Calculated properties

| crystal | space group | functional | result |
|---|---|---|---|
| KICl<sub>4</sub> | I4/mcm | r2SCAN meta-GGA | high-frequency dielectric constant ε<sub>∞</sub> 3.46 |
| KIO<sub>3</sub> | R3c | r2SCAN meta-GGA | high-frequency dielectric constant ε<sub>∞</sub> 3.29; frequency of the lowest-lying optic mode at the zone centre 31 cm^-1; highest phonon frequency at Γ with the non-analytical term correction 812 cm^-1; average polar-mode frequency ⟨ω⟩ 58 cm^-1 |
| VReO<sub>6</sub> | P1 | r2SCAN meta-GGA | high-frequency dielectric constant ε<sub>∞</sub> 6.53; lowest optic-mode frequency ω<sub>opt</sub>,min 135 cm^-1; highest phonon frequency at Γ with the non-analytical term correction 1065 cm^-1; maximum refractive index n over all polarization directions 2.84; max. principal BEC of V 9.18 e |
| KNaSe<sub>3</sub> | Cmc2<sub>1</sub> | r2SCAN meta-GGA | high-frequency dielectric constant ε<sub>∞</sub> 6.55 |